Computed values

r²SCAN gives Zn interstitial at the Lomer dislocation in cubic Si [Fd-3m, no. 227] (Burgers vector 1/2⟨110⟩, line along ⟨110⟩, glide plane (001), core structure: 5/7 ring, one defect per 15.4 Å of line) (remark: not checked against measurements; the crystal between the cell's cores is strongly sheared) a charge transition level ε(+2/+1) in the bulk, relative to the VBM of 0.03 eV and a charge transition level ε(+1/0) in the bulk, relative to the VBM of 0.40 eV.